Simulation summary

r²SCAN+rVV10 gives MeSH adsorbed on bare RuAl(110) (coverage 1.00 per nm², intact) (remark: at best metastable, as a reacted form is lower in r2SCAN+rVV10) a shortest bond from adsorbate S to surface Ru of 2.30 Å, a maximum adsorption-induced S–H bond length change of 0.019 Å, a maximum adsorption-induced S–C bond length change of 0.014 Å and a maximum adsorption-induced C–H bond length change of 0.002 Å.
r²SCAN+rVV10 gives COS adsorbed on Ru(0001), with a full layer of H in fcc hollows (coverage 0.99 per nm², intact) (remark: partly dissociated, with a bond stretched by over 18%; at best metastable, as a reacted form is lower in r2SCAN+rVV10) a shortest bond from adsorbate S to surface Ru of 2.38 Å, a shortest bond from adsorbate C to surface Ru of 2.04 Å, a maximum adsorption-induced S–C bond length change of 0.283 Å and a maximum adsorption-induced C–O bond length change of 0.025 Å.
r²SCAN+rVV10 predicts that MeSH adsorbed on bare RuO2(110) (intact molecule, surface coverage 0.85 nm^-2) (remark: the slab's magnetism is unchecked; the slab's magnetism is probably much exaggerated; at best metastable, as a reacted form is lower in r2SCAN+rVV10) has a shortest bond from adsorbate S to surface Ru of 2.44 Å, a shortest hydrogen bond donated by the adsorbate's S-H group, H···O distance of 2.01 Å, a maximum adsorption-induced S–H bond length change of 0.021 Å, a maximum adsorption-induced C–H bond length change of 0.007 Å and a maximum adsorption-induced S–C bond length change of -0.002 Å.